First-principles data

Task: estimate the RPBE on rescaled PBEsol geometries result for the step along [1-210] (that of faces tilted towards (10-10)) on the (10-11) surface of Co (P63/mmc) (unreconstructed, terrace ending in a close pair of planes, one layer high, from the vicinal (20-21) surface with terraces 8.0 Å wide, second lowest-energy edge termination in PBEsol, whose least coordinated atom is Co with 6 neighbours) (remark: the same calculation in r2SCAN+rVV10 missed its lab check; depends on the convention for the terraces' area, here their perpendicular projection).
Answer: formation energy per step-edge period 383 meV and step energy per unit length 152.3 meV/Å